{"compound": "ScSbS3", "space_group": "P21/m", "system": "(0 0 1) facet", "method": "r²SCAN+rVV10", "E_vac − E_VBM [eV]": 5.78}
{"compound": "BeCdGe2P4", "space_group": "I-4", "system": "(1 0 0) facet", "method": "r2SCAN", "E_vac − E_VBM [eV]": 5.25}